First-principles data

Compound, Symmetry, System, Theory, Result, lab value
strontium oxide SrO₂, C2, -, DFT (r2SCAN), formation energy per atom -1.88 eV per atom, "SrO2 (tetragonal, I4/mmm): formation enthalpy -633.5 kJ/mol (298 K)"
Ti₃SiO₆, P2₁/m, -, r2SCAN+U, crystallographic density Dx 4.22 g/cm³; signed distance to the hull of all other phases (positive above) 26 meV per atom, -
AgClF, P41, -, hybrid DFT (HSE06), calculated smallest direct gap 1.75 eV, -
tungsten carbide W₃C₂, P6₃/mmc, -, DFT (r2SCAN), net magnetic moment μ 0.00 μ_B/atom, -
AlSiCN, Pna21, -, hybrid DFT (HSE06), calculated band gap 4.60 eV, -
niobium manganese carbide Nb₄MnC₂, Cmcm, -, DFT (r2SCAN), crystallographic density Dx 7.80 g/cm³; signed distance to the hull of all other phases (positive above) 90 meV per atom; atomization energy per atom 6.73 eV per atom; N(EF) 0.46 per eV per atom, -
iridium boride Ir₃B, R3̄c, (011̄2) facet, DFT (r2SCAN), E_surf 2.01 J m⁻², -
B2S, I41/amd, -, hybrid DFT (HSE06), calculated smallest direct gap 2.33 eV, -
zinc tungsten oxide ZnWO₃, Fddd, -, r2SCAN+U, atomic volume 11.8 A^3/atom, -
GaZnMn₆Nb₆Si₄, P3, -, DFT (r2SCAN), bulk modulus K 155 GPa, -
Rb₃MnGa₂O₁₀H₄, P2, -, DD-r2SCANH with spin-orbit coupling, calculated band gap 3.67 eV, -
bismuth indium oxide BiInO₃, Pna2₁, -, r2SCANh, calculated smallest direct gap 4.33 eV; crystallographic density Dx 8.79 g/cm³, -